Computed values

Q: What does r2SCAN on r2SCAN+rVV10 geometries give for a Ta atom (in Cl4Ta; bonded to 4 Cl, and to 2 O of the surface) of the adsorbed product of the step O-H* + TaCl5 → O-TaCl4* + HCl on hydroxylated monoclinic HfO<sub>2</sub>(-111) surface (2.3 terminal OH/nm², 2.3 bridging OH/nm²) (coverage 0.76 per nm²) (remark: the product may have lower forms)?
A: The atoms-in-molecules (AIM) charge on Ta in the ground state is 2.63 e, the Bader charge on Ta in the core-hole state, including the charge of the hole is 2.39 e and the Bader electrons gained by the adsorbate upon core-hole creation (overestimates the charge transfer) is 0.52.

Q: What does r2SCAN meta-GGA give for an O atom (bonded to 3 In and 1 Ga; 3.99 Å from the defect) at an O vacancy holding one H (charge +1; as H on metal; the missing O was bonded to 1 In and 2 Ga; nearest metals Ga at 1.9 Å, Ga at 2.1 Å, In at 2.3 Å, Zn at 2.8 Å and Zn at 3.1 Å) in glassy InGaZnO<sub>4</sub> (remark: such values missed their lab check; a learned potential made the glass; includes a lasting rearrangement of the glass)?
A: The C_Q(¹⁷O) is 3.54 MHz and the electric field gradient asymmetry parameter is 0.32.

Task: estimate the r2SCAN ΔSCF on r2SCAN+rVV10 geometries result for a surface Mo atom (bonded to 10 Mo, and to O and C of the adsorbate; 0.1 Å above the adsorbate-free surface's top heavy atom; one of 3 alike) beside reacted tricarbonyl(2,3-dimethylbutadiene)ruthenium (split into C8H10O2Ru (on Mo) and CO (on Mo)) on clean Mo(110) (coverage 0.89 per nm²) (remark: its lab check passed, but had no case like this; other products may be lower).
Answer: Mo 3d5/2 binding energy (referenced to the Fermi level, calibrated to one measured line) 228.02 eV, Mo 3d5/2 BE shift from the substrate signal 0.13 eV, Mo 3d5/2 XPS shift due to initial-state effects, measured from the substrate's own peak 0.24 eV and ΔBE_final(Mo 3d5/2) vs. substrate peak -0.11 eV

Task: estimate the ωB97M-V/SMD//B3LYP-D4 result for the third intermediate in the aqueous oxidation of the Si-H bond of Si(NH2)3-H (a cluster model of hydrogen-rich nitride or polysilazane) by H2O2 (3 further explicit waters, etchant at 1 mol/L, multistep oxidation; at this point: adduct).
Answer: Si-H WBO (bond to leaving group) 0.78, charge of the central Si in Knizia's intrinsic atomic orbital scheme 1.48 e and IAO-derived partial atomic charge on the H being displaced -0.28 e

Task: estimate the RPBE on rescaled PBEsol geometries result for a freestanding 1.21 nm (100) film of Co (Fm-3m, cubic) (7 atomic layers, 300 K, current along [011]) (remark: not checked against measurements).
Answer: ballistic conductance per unit width G/W 21.0 G₀/nm, ballistic Landauer conductance per cross-sectional area G/A 1.31 ×10¹⁵ S/m², Sharvin conductance per unit area relative to the bulk value 0.820, σ/σ<sub>bulk</sub> (same constant τ) 0.868 and G↑/(G↑ + G↓) in the ballistic limit (↑ = majority spin) 42 %

Task: estimate the HSE06 hybrid DFT result for B on Hf's site in HfZrO4 (P-1) (an ordered alloy).
Answer: nearest-neighbour B–O distance, charge state +3 1.39 Å, off-centre displacement of the B atom at charge +3 1.26 Å, nearest-neighbour B–O distance, charge state -1 1.37 Å and off-centre displacement of the B atom at charge -1 1.28 Å

Task: estimate the rev-vdW-DF2 result for cleavage of chlorine from surface-bound SiCl<sub>2</sub>I<sub>2</sub>, with SiClI<sub>2</sub> and Cl both staying adsorbed, on tetragonal MoSi<sub>2</sub>(112) terminated by silicon (remark: this method missed its lab check; the path may rise further; the barrier may be far too high, as the path may not begin at the reactant's lowest pose; only an estimate, as no saddle converged).
Answer: E<sub>a</sub>,app (from the gas-phase reactant) -0.50 eV

Q: What does r2SCAN meta-GGA give for diffusion of interstitial O in CuAu-type In<sub>0.5</sub>Ga<sub>0.5</sub>As (an ordered alloy, path: the lowest for long-range travel within one plane, charge 0) (remark: a rival form or path lies close; not checked against measurements)?
A: The migration barrier at a hydrostatic volumetric strain of -1.5% is 1.502 eV, the migration barrier at a hydrostatic volumetric strain of +1.5% is 1.489 eV, the migration energy at -2% biaxial strain in the (001) plane is 1.568 eV, the E<sub>m</sub> under uniaxial stress along [100] (tetragonal axes) at -1% strain, most favourable orientation is 1.543 eV and the E<sub>m</sub> under uniaxial stress along [100] (tetragonal axes) at +1% strain, most favourable orientation is 1.503 eV.